compound	space group	case	functional	result
BaZnBr4	I41/a	-	DD-RSH-CAM with spin-orbit coupling	calculated band gap 6.3 eV
MgB₂H₂F₆	#147	gap: HSE06, wavelength: 589, thickness: 500	r²SCAN	calculated Kane parameter E_p for the transition across the lowest direct bandgap 0.08 eV
CsSiHSe	#12	(100) surface	r2SCAN+rVV10	surface formation energy 0.3 J/m2
Cs₂SbF₅	#63	-	G0W0 from r2SCAN	minimum direct band gap E_g (G0W0 on r2SCAN) 8.19 eV; minimum direct gap minus fundamental gap from G0W0 on top of r2SCAN 0.07 eV
surface of HO–Si–CH₂–Si–PH₂ dimer units	-	-	r2SCAN ΔSCF with a full core hole	Si 2p core-level shift of the right atom 0.66 eV
KAlSbH	Pmn21	-	r2SCAN+rVV10	calculated band gap 2.1 eV
H₃CO–Si(NH)(O)–S–Si–H surface dimer under +0.8% strain	-	-	Quantum ESPRESSO (PBE, equivalent core)	ΔBE(O 1s) 0.76 eV; shift in 2p binding energy of the Si atom on the left 2.98 eV
0.7 µm AlP film with a doping density of 1 × 10^15 cm^-3	-	-	diode avalanche simulation with ionisation coefficients from HSE06-matched PBE bands and PBE phonons	V_BR 45.1 V
B₄O₅Cl₂	#5	-	r2SCAN+rVV10	magnetic moment 0.0 μB/atom
Tl in the Cu matrix at 250 °C	-	-	GGA-PBEsol	solute–vacancy binding energy 0.407 eV; ΔV_rel(solute) 11.5 Å^3
Zr₂CuSb₃	#115	-	r²SCAN	calculated band gap 0.0 eV
Ta₉Bi	#12	treated as non-magnetic	r2SCAN+rVV10	formation enthalpy 0.1 eV/atom